Calculated properties

monoclinic ordered PtSi₀.₂₅Ge₀.₇₅ in No. 6 by r2SCAN => E_f -0.53 eV/atom
VFeTiO5 in Cm by HSE06 => calculated smallest valence-to-conduction band gap at the same k-point 1.921 eV, largest local magnetic moment (spin contribution) 3.726 μ_B
orthorhombic ordered Ge₀.₂₅Si₀.₇₅O₂ in No. 42, at 12 GPa by PBEsol => hole eff. mass (directional harmonic avg.) 1.879 m_0
rhombohedral lanthanum yttrium aluminum oxide LaYAl₂O₆ in No. 155, -1% uniaxial strain along [0001] by PBE => average volume per atom 10.8 Å³ per atom